Simulation summary

PBEsol run on ZnCdGa4O8 (F-43m, No. 216) (remark: doubtful) finished: computed lowest direct bandgap = 2.017 eV
PBEsol run on SnPtS4 (Imma, No. 74) finished: electron band mass = 0.44 mₑ